Computed values

scandium formate (Sc(HCO2)3) in No. 167
functional: r2SCAN+rVV10
basal-plane hole effective mass: 3.4 m_e
effective mass of holes in the c direction: 2.4 m_e

Cs2BaCu2H6 in C2/m
functional: r2SCAN meta-GGA
hole eff. mass (b direction): 1.2 m_e
m* of holes at 18° from the normal to (001): 6.1 m_e
effective hole mass along a direction 18° from the a axis: 8.5 m_e

TlMnVCl6 in C2
functional: r2SCAN+U+rVV10
hole effective mass along a direction 2° from [101]: 1.2 m_e
hole eff. mass (b direction): 2.7 m_e
hole effective mass along a direction 6° from [10−1]: 5.7 m_e

C14H12N2O5S in No. 4
functional: r2SCAN+rVV10
hole eff. mass (b direction): 1.5 m_e

Ba2CuReO6 (barium copper rhenium oxide) in No. 166
functional: r2SCAN meta-GGA
basal-plane hole effective mass: 1.8 m_e
effective mass of holes in the c direction: 6.3 m_e

C17H11N3O3 in No. 4
functional: r2SCAN+rVV10
hole effective mass mh* at 16° from [001]: 16 m_e
mh at 16° to the (100) plane normal: 31 m_e

CmP3O9·3H2O in No. 174
functional: r2SCAN meta-GGA
effective mass of holes in the c direction: 6.2 m_e

MgCdSe2 in P-4m2
functional: r2SCAN+rVV10
basal-plane hole effective mass: 0.91 m_e
effective mass of holes in the c direction: 1.1 m_e

RbLuMnSe3 (rubidium lutetium manganese selenide) in No. 63
functional: r2SCAN+rVV10
hole eff. mass (b direction): 1.1 m_e
effective mass of holes in the c direction: 4.5 m_e
hole effective mass along the a axis: 8.8 m_e

C5H5AgClN5O4 in No. 2
functional: r2SCAN+rVV10
hole effective mass along the a axis: 4.8 m_e
hole effective mass at 12° from the b axis: 20 m_e

shortite Na2Ca2(CO3)3
functional: r2SCAN meta-GGA
hole effective mass along the a axis: 1.5 m_e
effective mass of holes in the c direction: 5.0 m_e
hole eff. mass (b direction): 7.0 m_e

Y5V2O12 (yttrium vanadium oxide) in No. 12
functional: r2SCAN+U
hole eff. mass (b direction): 3.3 m_e

BaSrOTe in No. 129
functional: r2SCAN+rVV10
basal-plane hole effective mass: 7.4 m_e
effective mass of holes in the c direction: 0.31 m_e

Ca3Si2P4 in No. 14
functional: r2SCAN meta-GGA
hole eff. mass (b direction): 0.57 m_e
mh at 23° to the (100) plane normal: 0.69 m_e
hole effective mass mh* at 23° from [001]: 1.3 m_e

K5Li2NdF10 (potassium lithium neodymium fluoride) in No. 62
functional: r2SCAN meta-GGA
hole effective mass along the a axis: 7.9 m_e
hole eff. mass (b direction): 35 m_e

C10H18N2NiO8 in No. 14
functional: r2SCAN+rVV10
effective mass of holes in the c direction: 0.91 m_e
hole eff. mass (b direction): 2.3 m_e

Na2AlRh2O6 (sodium aluminum rhodium oxide) in No. 12
functional: r2SCAN meta-GGA
mh at 8° to the (100) plane normal: 14 m_e
hole eff. mass (b direction): 16 m_e
hole effective mass mh* at 8° from [001]: 44 m_e

GdCu2O4 in I41/a
functional: r2SCAN meta-GGA
basal-plane hole effective mass: 8.3 m_e
effective mass of holes in the c direction: 4.0 m_e

TlMnIn2O6 in P1
functional: r2SCAN+U
hole effective mass along a direction 25° from [1−1−1]: 2.0 m_e
hole effective mass mh* at 10° from the b* axis: 7.3 m_e
effective hole mass along a direction 5° from the a axis: 8.2 m_e

Rb2SnAs2 (rubidium tin arsenide) in No. 72
functional: r2SCAN+rVV10
effective mass of holes in the c direction: 0.76 m_e
hole eff. mass (b direction): 1.4 m_e
hole effective mass along the a axis: 3.8 m_e

Y2TeO6 in No. 150
functional: r2SCAN meta-GGA
basal-plane hole effective mass: 8.8 m_e
effective mass of holes in the c direction: 5.5 m_e

K2Ce2MnSe6 in C2/m
functional: r2SCAN+rVV10
hole effective mass along a direction 12° from [10−1]: 8.1 m_e
hole eff. mass (b direction): 9.8 m_e
hole effective mass along a direction 5° from [101]: 34 m_e

Ga2SbAs in I-42d
functional: r2SCAN+rVV10
basal-plane hole effective mass: 0.33 m_e
effective mass of holes in the c direction: 0.31 m_e

BaBeP2O7 in No. 2
functional: r2SCAN meta-GGA
hole effective mass along a direction 19° from [110]: 4.4 m_e
hole effective mass along a direction 17° from [1−10]: 8.4 m_e
hole effective mass mh* at 17° from [001]: 32 m_e

NaSr2BiS4 (sodium strontium bismuth sulfide) in No. 74
functional: r2SCAN+rVV10
hole effective mass along the a axis: 0.63 m_e
hole eff. mass (b direction): 2.9 m_e
effective mass of holes in the c direction: 3.3 m_e

MgScInI6 in P312
functional: r2SCAN+rVV10
basal-plane hole effective mass: 0.80 m_e
effective mass of holes in the c direction: 0.46 m_e

Rb2LaHgF8 (rubidium lanthanum mercury fluoride) in No. 2
functional: r2SCAN meta-GGA
mh* normal to the bc plane: 23 m_e
hole effective mass perpendicular to the ab plane: 34 m_e

CsK2LiCl4 (cesium potassium lithium chloride) in No. 63
functional: r2SCAN+rVV10
hole effective mass along the a axis: 2.2 m_e
hole eff. mass (b direction): 48 m_e

CaSi2B2O8 in Pnma
functional: r2SCAN meta-GGA
hole eff. mass (b direction): 9.0 m_e
hole effective mass along the a axis: 19 m_e
effective mass of holes in the c direction: 24 m_e

KGe3As3 in No. 62
functional: r2SCAN+rVV10
effective mass of holes in the c direction: 0.48 m_e
hole eff. mass (b direction): 0.68 m_e
hole effective mass along the a axis: 1.5 m_e

Li2CaRhF8 (lithium calcium rhodium fluoride) in No. 65
functional: r2SCAN meta-GGA
hole eff. mass (b direction): 12 m_e
hole effective mass along the a axis: 30 m_e

Ca2ZnO3 (calcium zinc oxide) in No. 71
functional: r2SCAN meta-GGA
hole eff. mass (b direction): 0.90 m_e
hole effective mass along the a axis: 2.2 m_e
effective mass of holes in the c direction: 5.2 m_e